## YScTaNbO8 (space group P2)
DFT-PBEsol results
transverse sound velocity v<sub>t</sub> of the polycrystalline aggregate: 2.474 km s⁻¹
elastic-constant Debye temperature T<sub>D</sub>: 361.8 K

## Hf<sub>2</sub>TiC<sub>3</sub> (space group #71)
SevenNet-0 (machine-learned potential) results
transverse sound velocity v<sub>t</sub> of the polycrystalline aggregate: 3.801 km s⁻¹
elastic-constant Debye temperature T<sub>D</sub>: 551.2 K

## Si<sub>5</sub>C<sub>7</sub> (space group #1)
PET-MAD-S 1.6 (machine-learned potential) results
transverse sound velocity v<sub>t</sub> of the polycrystalline aggregate: 6.657 km s⁻¹
elastic-constant Debye temperature T<sub>D</sub>: 1041 K

## InGa3Al2P6 (space group C2)
DFT-PBEsol results
transverse sound velocity v<sub>t</sub> of the polycrystalline aggregate: 3.524 km s⁻¹
elastic-constant Debye temperature T<sub>D</sub>: 422.7 K